Calculated properties

K2CeI5Br in Cm; r²SCAN; mean interatomic distance between potassium and its 12 nearest neighbouring atoms 4.115 angstrom